{"formula": "the reaction HF* + O* → OH* + F* on Mo(111)", "xc": "harmonic transition-state theory on r2SCAN+rVV10//rev-vdW-DF2", "remark": "the same calculation in rev-vdW-DF2 missed its lab check on barriers; a lower minimum than the products' lies just after the saddle", "log10 of the backward rate constant in s⁻¹ (300 °C, per site at unit coverages)": 3.0}
{"formula": "W(C2H4)Br4* → WBr4* + C2H4* on W(110)", "xc": "harmonic transition-state theory on rev-vdW-DF2", "remark": "this method missed its lab check on barriers; only an estimate, as no saddle converged; a reactant or product has no intact minimum", "log10 of the backward rate constant in s⁻¹ (300 °C, per site at unit coverages)": 2.7}
{"formula": "dissociation step Mo(NH3)(CO)2(ad) → Mo(NH3)(CO)(ad) + CO(ad) on β-Mo2N(001) with mixed Mo/N termination", "xc": "harmonic transition-state theory on RPBE//rev-vdW-DF2", "remark": "no saddle, as the path falls straight to the products", "log10 of the backward rate constant in s⁻¹ (300 °C, per site at unit coverages)": 9.0}
{"formula": "reaction Ni(Me-amd)* → Ni* + Me-amd* on Al/Ni-terminated NiAl(110) precovered with 4.3 CN per nm²", "case": "0.94 nm² cell, Me-amd: N,N'-dimethylacetamidinate", "xc": "harmonic transition-state theory on r2SCAN+rVV10//rev-vdW-DF2", "remark": "the same calculation in rev-vdW-DF2 missed its lab check on clean surfaces' barriers; the layer rearranges into a higher form than its reference, and a lower one may exist; the saddle has no imaginary mode on a rigid slab; the search may have missed a lower arrangement of the layer", "log10 of the backward rate constant in s⁻¹ (300 °C, per site at unit coverages)": 5.2}
{"formula": "the reaction OH* → H* + O* on Si-terminated tetragonal MoSi2(112) precovered with 14.5 O per nm²", "case": "1.24 nm² cell", "xc": "harmonic transition-state theory on RPBE//rev-vdW-DF2", "remark": "the surface itself rearranges; the layer has a lower arrangement that the search missed; counts from the reactant's rearranged layer; the top may be too high, as its layer is in a higher form than the reactant's; may include a further rebuilding of the surface", "log10 of the backward rate constant in s⁻¹ (300 °C, per site at unit coverages)": -0.9}
{"formula": "dissociation of Rh(cyclo[C(CH2)CHCHCHCH])(CHD)* into Rh(CHD)* and cyclo[C(CH2)CHCHCHCH]* on the Rh(211) surface", "case": "chd: 1,3-cyclohexadiene", "xc": "harmonic transition-state theory on optB88-vdW//rev-vdW-DF2", "remark": "the same calculation in rev-vdW-DF2 missed its lab check on barriers; no saddle, as the path falls straight to the products", "log10 of the backward rate constant in s⁻¹ (300 °C, per site at unit coverages)": 5.0}
{"formula": "the reaction CH3CH2OH* + F* → CH3CH2O* + HF* on Ir(111)", "xc": "harmonic transition-state theory on RPBE//rev-vdW-DF2", "log10 of the backward rate constant in s⁻¹ (300 °C, per site at unit coverages)": 12.5}
{"formula": "SiCl3OC(CH3)(CHC(CH3)(O))(ads) → SiCl2OC(CH3)(CHC(CH3)(O))(ads) + Cl(ads) on NiSi(111) (Ni/Si-terminated)", "xc": "harmonic transition-state theory on RPBE//rev-vdW-DF2", "remark": "the surface itself rearranges; the saddle is mainly another motion than the bond's breaking", "log10 of the backward rate constant in s⁻¹ (300 °C, per site at unit coverages)": -5.9}
{"formula": "CO2(a) → CO(a) + O(a) on the Ru(10-15) surface with a preadsorbed oxygen density of 8.9 atoms/nm²", "case": "slab area 1.35 × 10⁻¹⁴ cm² per cell", "xc": "harmonic transition-state theory on rev-vdW-DF2", "remark": "this method missed its lab check on clean surfaces' barriers; the layer rearranges into a higher form than its reference, and a lower one may exist; the barrier may be too high, as the path starts above the reactants' lowest state; the search may have missed a lower arrangement of the layer", "log10 of the backward rate constant in s⁻¹ (300 °C, per site at unit coverages)": 6.6}
{"formula": "step Ta(CH3)3Cl2* + H* → Ta(CH3)3Cl* + HCl* on Al3Ta(110) with Al termination", "xc": "harmonic transition-state theory on r2SCAN+rVV10//rev-vdW-DF2", "remark": "the same calculation in rev-vdW-DF2 missed its lab check on barriers; only an estimate, as no saddle converged", "log10 of the backward rate constant in s⁻¹ (300 °C, per site at unit coverages)": 3.2}
{"formula": "the reaction Ti(CH3)Cl3* + Si* → Ti(CH3)Cl2* + SiCl* on Si-terminated C54-TiSi2(111)", "xc": "harmonic transition-state theory on rev-vdW-DF2", "remark": "this method missed its lab check on barriers; a pose that displaces a surface atom is lower; the barrier may be too low, as DFT didn't follow the whole path", "log10 of the backward rate constant in s⁻¹ (300 °C, per site at unit coverages)": 9.2}
{"formula": "WOCl3* → WOCl2* + Cl* on the Si-terminated tetragonal WSi2(112) surface", "xc": "harmonic transition-state theory on RPBE//rev-vdW-DF2", "log10 of the backward rate constant in s⁻¹ (300 °C, per site at unit coverages)": 2.7}
{"formula": "elementary step TiI4* + AlCl3* → AlCl3I* + TiI3* on the Al-terminated (110) surface of γ-TiAl", "xc": "harmonic transition-state theory on RPBE//rev-vdW-DF2", "remark": "may include the slab's own magnetism; DFT didn't follow the whole path", "log10 of the backward rate constant in s⁻¹ (300 °C, per site at unit coverages)": 3.7}
{"formula": "dissociation step *Si3H8 → *SiH3SiH2 + *SiH3 on the (110) facet of CoSi2 terminated by both Co and Si", "xc": "harmonic transition-state theory on optB88-vdW//rev-vdW-DF2", "remark": "the same calculation in rev-vdW-DF2 missed its lab check on barriers; a bond is so stretched that an adsorbate may be little more than its pieces; a lower path, on which other bonds change too, may exist; it probably has a faster way to split; only an estimate, as no saddle converged; a reactant or product has no intact minimum", "log10 of the backward rate constant in s⁻¹ (300 °C, per site at unit coverages)": -4.7}
{"formula": "the reaction cyclo[CCCHCHCH]* → CHCHCHCC* on Al-terminated θ-CuAl2(001)", "xc": "harmonic transition-state theory on rev-vdW-DF2", "remark": "this method missed its lab check on barriers", "log10 of the backward rate constant in s⁻¹ (300 °C)": 5.4}
{"formula": "TiSi(210) surface reaction SiCl2I2* → SiClI2* + Cl* (Si-terminated slab, cell edges b < c < a)", "xc": "harmonic transition-state theory on r2SCAN+rVV10//rev-vdW-DF2", "remark": "the same calculation in rev-vdW-DF2 missed its lab check on barriers; it probably has a faster way to split; no saddle was found on the path", "log10 of the backward rate constant in s⁻¹ (300 °C, per site at unit coverages)": 3.6, "log10 of the reaction probability per collision from the gas (300 °C)": 0.0}